According to RPA+rSE@PBEsol//r2SCAN+rVV10, acetic acid adsorbed on amorphous HfO2 with 6.7 OH per nm² (coverage 0.84 per nm², intact) (remark: not checked against measurements; one small patch, and a learned potential made the glass) has an E_ad (negative values indicate attraction to the surface) of -1.29 eV.

According to rev-vdW-DF2, the reaction Mo((CH3)3CNH)((CH3)3CN)(NH)* + H* → Mo((CH3)3CN)(NH)* + (CH3)3CNH2* on Mo/N-terminated β-Mo2N(001) (remark: this method puts whole depositions too far uphill; the program warned about an electronic state) has a reaction energy E_rxn, non-interacting separate adsorbates of 0.22 eV.

According to r2SCAN+rVV10//rev-vdW-DF2, the (101) surface of NbAl3 in I4/mmm (outer planes as cut: Al/Nb/Al/Al at depths of 0.0/0.9/1.8/2.6 Å, axes: 3.8 × 3.8 × 8.6 Å) (remark: not checked against measurements) has a specific surface energy (at mid-range chemical potentials) of 2.75 J/m2.

According to transition-state theory on r2SCAN+rVV10, the reaction BH2* → BH* + H* (decomposition of an adsorbed fragment; the group's H moves to a surface Si atom that is three or more bonds from its site, and its B atom bonds to a surface Si atom that is two bonds from its site) at the two atoms of one dimer (Si-BH2 and Si-H) on otherwise clean Si(001)-2×1 with its in-plane lattice constant strained by +1.5% (surface cell area 2.44 nm²) (remark: this method missed its lab check on barriers; a bare dimer is flat rather than buckled in some state; a spin crossing wasn't calculated; on this stretched face a flat dimer may be lower; other bonds change too; the surface rearranged as it relaxed) has a log₁₀ of the first-order rate constant for barrier crossing at 400 °C, in s⁻¹ of 0.3, a log₁₀ of the first-order rate constant for barrier crossing at 600 °C, in s⁻¹ of 3.4, a log₁₀ of the first-order rate constant for barrier crossing at 800 °C, in s⁻¹ of 5.3 and a log₁₀ of the first-order rate constant for barrier crossing at 1000 °C, in s⁻¹ of 6.6.